Calculated properties

Crystal & Case & Method & Remark & Initial-state O 1s binding-energy shift (relative to its element's mean in the defect-free film) [eV] & Initial-state O 1s binding-energy shift (relative to the same atom without the defect) [eV] \\
\hline
amorphous InGaZnO$_4$ quenched at 270 K/ps & O atom (bonded to 1 In, 2 Ga and 1 Zn; 3.56 Å from the defect) at interstitial H (charge +1; as a hydroxyl; nearest metals Ga at 2.6 Å, Zn at 2.7 Å, In at 2.7 Å, In at 3.0 Å and In at 3.0 Å) & r2SCAN meta-GGA & not checked against measurements; a learned potential made the glass; includes a lasting rearrangement of the glass; without the cell's charged background, about 0.2 eV higher per unit of positive charge; with the core hole its sign may differ & 0.56 & -0.04 \\